the reaction CH3C(O)CHC(CH2)O* → CH3C(O)CHCCH2* + O* on Si-terminated PtSi(011) (axes b < a < c); r2SCAN+rVV10//rev-vdW-DF2 (remark: the same calculation in rev-vdW-DF2 missed its lab check); activation energy from the adsorbed reactant: 1.38 eV
Al vacancy diffusion along the Σ3(112)[1-10] symmetric tilt grain boundary in CsCl-type RuAl; PBEsol (remark: not checked against measurements); E_m along [1-10]: 3.06 eV
BBB adsorbed on Ir(211); rev-vdW-DF2; minimum adsorbate–surface B–Ir distance: 2.14 Å; intra-adsorbate B–B bond length: 1.63 Å
GaInO4Zn (P2/m), tin at the gallium position adjacent to a missing gallium atom, Ga and Zn ordered in rows, charge -1, spin 1/2, about C1 symmetry, nucleus: Zn with 4 O at 1.96 to 1.99 Å, 1.99 Å from the atom with the most spin; HSE06 (remark: this charge is never the stable one); quadrupole coupling constant of ⁶⁷Zn: 10.6 MHz; nuclear quadrupole coupling asymmetry η: 0.68; spin density integrated over the atom's Voronoi cell: 0.003 electrons; s contribution to the site's PAW-sphere spin magnetisation: -0.004 electrons; integrated p spin density inside the atomic PAW sphere: -0.005 electrons; d-orbital spin population in the atom's PAW sphere: 0.011 electrons
gas-phase reaction e + CH3OO → CH3⁺ + O2 + 2e, parent molecule: methylperoxyl radical; r2SCAN-D4//ωB97X-D3(BJ) (remark: not checked against measurements); 0 K thermochemical limit for the reaction: 11.21 eV
AlH2Br adsorbed on Al-terminated Al3Ta(110); rev-vdW-DF2 (remark: this method missed its lab check); adsorption energy ΔE_ads (exothermic negative): -2.18 eV; formation energy E_f with respect to solid aluminum and gaseous HBr and H2: -2.35 eV
OH- and NH-terminated β-Si3N4(0001) (6.0 OH/nm², 6.0 NH/nm²), H2O adsorbed on a full inhibitor layer of bis(dimethylamino)dimethylsilane (bound by SiMe2(NMe2)2 + H* → SiC4H12N* + C2H7N; 2.0 per nm²), 1.50 nm² supercell, gas pressure 10 Pa; transition-state theory on HSE06-D3(BJ)//r2SCAN+rVV10 (remark: r2SCAN+rVV10 missed its lab check on layers' densities and losses; the slab has a lower form); log10 of the fractional coverage of physisorbed or chemisorbed intact molecules in equilibrium with the gas at 250 °C, not counting reactions: -9.6
Ta,N-codoped polar orthorhombic HfO2 (Pca2₁) with Ta on 6.25% of cation sites and N on 3.12% of anion sites, no applied stress, one quasirandom Hf30Ta2O62N2 supercell, single-domain homogeneous reversal by way of the T phase (P4_2/nmc); LDA (remark: not checked against measurements; the tetragonal structure is distorted); ΔE_sw (switching barrier): 80.9 meV per formula unit; energy offset of the reversed-polarization state from the starting state, without dopant migration: -1.5 meV per formula unit; c-axis spontaneous polarization, half the polarization change on switching: 56.7 μC/cm²
wurtzite AlN (P63mc), Y on Al's site next to a vacancy of Al, net spin 1 μB at charge -2 and 0 μB at charge -3, in a metastable form at charge -2; r2SCAN (remark: the carrier changes its orbital on the way; from an extrapolated curve; such barriers missed their lab check, and real ones can be far lower); classical barrier to hole trapping by the defect in charge state -3, from configuration-coordinate curves: 2.37 eV
gas-phase dissociative electron attachment e⁻ + SnH3Me → SnH2Me + H⁻; r2SCAN-D4//ωB97X-D3(BJ) (remark: not checked against measurements); 0 K thermochemical limit for the reaction: 2.44 eV
the aqueous equilibrium [Zn(C3H2O4)(H2O)4] + H2O ⇌ [Zn(C3H2O4)(OH)(H2O)4]⁻ + H⁺, ligand, in any protonation state: malonate; PBE0-D3(BJ)/SMD//B3LYP-D4 with 12 explicit outer waters (remark: the same calculation in ωB97M-V/SMD missed its lab check; the method's mean absolute error on like measurements is 2.2 log units); acid dissociation exponent at 25 °C: 10.1
surface-bound SiClN(CH3)2 on silicon-terminated tetragonal WSi2(112); optB88-vdW//rev-vdW-DF2 (remark: the same calculation in rev-vdW-DF2 missed its lab check); formation energy referenced to gas-phase CH4, NH3, SiH4, HCl and H2: -0.56 eV
amorphous In-Ga-Zn oxide (In:Ga:Zn = 2:1:3), In atom (neighbours O at 2.06, 2.16, 2.16, 2.20 and 2.21 Å; nearest metal Zn at 2.99 Å; 4.58 Å from the defect) at an O vacancy (charge +1; the missing O was bonded to 2 In and 2 Zn; nearest metals Zn at 2.0 Å, In at 2.0 Å, In at 2.4 Å, Zn at 2.8 Å and In at 3.4 Å); r2SCAN (remark: not checked against measurements; a learned potential made the glass; it may ionize in a larger cell; this method's Ga and In couplings were 30 to 70% too small in two measured radicals; the isotropic part lacks core polarization; this form is never the stable one in HSE06); ¹¹⁵In hyperfine tensor average (A_xx + A_yy + A_zz)/3: 81.7 MHz; smallest-magnitude eigenvalue of the In-115 hyperfine matrix: 80.7 MHz; second-strongest principal hyperfine coupling to the indium-115 nucleus: 81.1 MHz; largest-magnitude principal value of the ¹¹⁵In hyperfine tensor: 83.2 MHz
MoO2Br2 on the (110) surface of molybdenum precovered with 7.1 CH3 species per nm², 1.12 nm² surface supercell; rev-vdW-DF2; Bader charge on the adsorbate (net): -2.14 e; adsorbate-induced work function change: 1.04 eV; highest harmonic wavenumber of the adsorbate: 467 1/cm
dissociative splitting of B2(ads) to 2 B(ads) over Al-terminated Al3Ti (110); harmonic transition-state theory on optB88-vdW//rev-vdW-DF2 (remark: the same calculation in rev-vdW-DF2 missed its lab check on barriers; the saddle has no imaginary mode on a rigid slab; a lower path, on which other bonds change too, may exist); lg(k_fwd/s⁻¹) at 200 °C: -10.0; lg(k_fwd/s⁻¹) at 300 °C: -5.9; lg(k_fwd/s⁻¹) at 400 °C: -3.0
Au (Fm-3m), oxygen displaced off-center from the gold lattice site; PBEsol + defect scattering theory; residual resistivity increase per at.% of defects, dilute limit: 7.98 μΩ cm per at.%
OH-terminated amorphous Al2O3 (7.2 OH nm⁻²), reaction [C2H2N3]* + Mo(CO)6 → [C2H2N3]Mo(CO)5* + CO at a full inhibitor layer of 1,2,4-triazole (bound by triazole + OH* → C2H2N3* + H2O; 2.7 per nm²), less one molecule per cell,, 1.11 nm² supercell, gas pressure 10 Pa; transition-state theory on HSE06-D3(BJ)//r2SCAN+rVV10 (remark: not checked against measurements; an unconfirmed saddle; one patch of a glass that a learned potential made; the separated products may be too high; the slab has a lower form; with estimated vibrations); log₁₀ of the net reaction rate per surface site (s⁻¹) at 150 °C, side reactions ignored: -9.5; log₁₀ of the net reaction rate per surface site (s⁻¹) at 250 °C, side reactions ignored: -7.6; log₁₀ of the net reaction rate per surface site (s⁻¹) at 350 °C, side reactions ignored: -6.3
3R-MoS2, interstitial zinc; DD-RSH-CAM; shortest Zn–S bond length, q = +2: 2.41 Å; shortest Zn–S bond length, q = +1: 2.42 Å
rutile-type TiO2 with 1 substitutional Al on the Ti sublattice and 1 interstitial H per 8-formula-unit cell, (110) film with in-plane lattice fixed to RuO2, most favorable arrangement found, P1 symmetry, a ≤ b in the ideal rutile frame, one domain, fixed-cell response at 0 K; LDA (remark: the same calculation in r2SCAN+rVV10 missed its lab check; the cell is polar, so this may be a frozen ferroelectric's response; undoped rutile TiO2 comes out much too soft); out-of-plane ε_r between E = −1 and +1 MV/cm: 134; induced out-of-plane polarisation at a field of 1 MV/cm, in the stiffer sense: 9.05 μC/cm²; stored energy density U (E = 1 MV/cm, out of plane, stiffer polarity): 4.33 J/cm³
zinc-blende InP (F-43m), interstitial nickel, uncharged; r2SCAN + T-matrix and Boltzmann transport (remark: this method missed its lab check); critical defect concentration for a 10% drop in κ_L at 300 K: 9.6e+17 cm⁻³; critical defect concentration for a 50% drop in κ_L at 300 K: 2.2e+19 cm⁻³
gas-phase reaction BH2F → BHF + H; a collision-limit estimate on r2SCAN-D4//PBE0-D3(BJ) with Lindemann falloff (remark: not checked against measurements); log10 of the upper limit to the rate constant in s⁻¹ at 300 °C in 100 Pa of N2: -26.1
asymmetric 35.4° grain boundary (1 -4 1)/(-11 -4 5) (Σ27) in CsCl-type ScAl; r2SCAN + Landauer transport (remark: this method missed its lab check on pure metals' clean boundaries; a lower structure may exist; may depend on the cell's size); specific resistance: 4.06 fΩ m²; average reflection probability R for electrons incident from the (1 -4 1) grain: 60.7 %; average reflection probability R for electrons incident from the (-11 -4 5) grain: 60.9 %; Landauer conductance divided by cross-sectional area: 0.1499 ×10¹⁵ S/m²
gas-phase reaction CHF3 → CF3 + H; PBE0-D3(BJ); bond-breaking enthalpy at 298 K: 425.0 kJ mol⁻¹; reaction entropy at 298 K and 1 bar: 120 J/(mol K)
gas-phase ion-pair formation e⁻ + Ge(NMe2)3 → Ge(NMe2)2⁺ + NMe2⁻ + e⁻; r2SCAN-D4//ωB97X-D3(BJ) (remark: not checked against measurements); 0 K thermochemical limit for the reaction: 7.75 eV
gas-phase reaction Cr(CO)5(py) → Cr(CO)4(py) + CO, py: pyridine; a collision-limit estimate on CCSD(T)//PBE0-D3(BJ) (remark: not checked against measurements); log10 k_∞ (s⁻¹), upper bound, 200 °C: 2.3; log10 k_∞ (s⁻¹), upper bound, 300 °C: 5.2; log10 k_∞ (s⁻¹), upper bound, 400 °C: 7.3
pristine (100) surface of TiN, tetrakis(dimethylamido)hafnium adsorbed on a full inhibitor layer of butanal (bound by butanal → C4H7O* + ½ H2; 5.6 per nm²), less one molecule per cell,, 1.78 nm² surface unit cell; transition-state theory on r2SCAN+rVV10 (remark: not checked against measurements; with estimated vibrations); activation energy for molecular desorption from the Arrhenius equation at 250 °C: 0.72 eV; log10(A_des / s⁻¹) for molecular desorption at 250 °C: 19.1; log10 of the molecular desorption rate constant in s⁻¹ at 150 °C: 10.4; log10 of the molecular desorption rate constant in s⁻¹ at 250 °C: 12.1
tetragonal P42/nmc ZrO2 with Al and Ta substituting 6.25% and 6.25% of the cations, respectively, fully relaxed, single Zr28Al2Ta2O64 SQS; LDA (remark: the same calculation in r2SCAN+rVV10 missed its lab check); energy relative to the polar orthorhombic Pca2_1 phase: -3.5 meV per formula unit
polar orthorhombic (Pca21) ZrO2 with Mn on 9.38% of the cation sites and compensating vacancies on 4.69% of the O sites, zero external stress, single Zr29Mn3O61 SQS cell, lowest-lying free (unconstrained) switching path found, 32-f.u. cell; LDA (remark: not checked against measurements; a more distorted form of the stress-free polar phase is lower; its saddle is one of uniform reversal); ΔE_sw (switching barrier): 8.3 meV per formula unit
CHC* decomposition to C2* + H* over Mo/N-terminated β-Mo2N(001); optB88-vdW//rev-vdW-DF2 (remark: not checked against measurements); surface reaction energy ΔE, each adsorbate in its own cell: 0.14 eV
N occupying the oxygen site in amorphous 10:1:1 In-Ga-Zn oxide, oxygen position formerly bound to gallium (1.83 Å), zinc (1.94 Å) and indium (2.13 Å); HSE06 (remark: a learned potential made the glass; not checked against measurements, and a related check on crystals missed; one site in one model; may include the glass's own relaxation); (-/+) CTL above the VBM: 1.96 eV
aqueous cleavage of the Si-Ge bond of Si(OSiH3)(GeH3)2-GeH3 (a cluster model of SiGe under its native oxide) by F⁻, extra explicit waters: 3, etchant: 1 M, mechanism: associative; ωB97M-V/C-PCM//B3LYP-D4 (remark: this method missed its lab check; ωB97M-V's barriers for Ge and SiGe are far above those from measured etch rates); largest free energy barrier at 25 °C measured from the reactants or any preceding minimum: 59.0 kJ mol⁻¹; log10 of the per-bond transition state theory rate in s⁻¹ at 25 °C in 1 M etchant: 2.5
dissociation of adsorbed SiH2Cl2 into SiH2Cl* and Cl* on Si-terminated CoSi2(111); rev-vdW-DF2; silicon-chlorine distance in the activated complex (bond being broken): 2.27 Å; ν‡ (magnitude of the imaginary frequency, fixed slab): 148 1/cm; Bader charge on the adsorbate in the transition state (net): -0.22 e; zero-point energy correction to the forward activation energy: -0.04 eV